{"formula": "hexagonal Mg₆AuGa₂", "sg": "P6̄2m", "xc": "DFT (r2SCAN)", "mean Bader charge (Mg) [e]": 1.47, "mean Bader charge (Au) [e]": -3.50, "mean Bader charge (Ga) [e]": -2.66}
{"formula": "tetragonal Sr₈Mg", "sg": "I4/mmm", "xc": "DFT (r2SCAN)", "mean Bader charge (Sr) [e]": 0.26, "mean Bader charge (Mg) [e]": -2.09}